Simulation summary

rhombohedral bismuth telluride (R$\bar{3}$m, No. 166), 2D sheet, 3L | PBE+D3(BJ) | ionization potential (IP): 4.9 eV; vs expt.: Bi2Te3 (R-3m): ionisation energy 5.3 eV (photoemission threshold)
monoclinic ZrTiSn$_{2}$S$_{8}$ (P2, No. 3), 2D sheet, 1-layer | PBE+D3(BJ) | CBM depth below vacuum: 5.7 eV
vacancy-ordered double perovskite rubidium hexabromostannate, (111) surface plane, film thickness 12.3 Å | HSE06@PBE | ionization potential (IP): 7.2 eV
La2YLuO6 (P3m1), (11-20) surface, 7.6 Å film | GGA-PBEsol | ionization potential (IP): 4.2 eV